First-principles data

Within HSE12s, PdNi$_2$AgSn$_2$ [Cmmm, #65] is found to have a density of states N(E) averaged over approximately E$_F$ ± 0.4 eV of 0.306 states/eV per atom.
Cr$_2$Ta$_2$C$_3$ [C2/m, #12] (+2% biaxial strain in the (010) plane) was studied in r²SCAN (remark: without LO-TO splitting), where its top zone-centre optical mode equals 709 1/cm.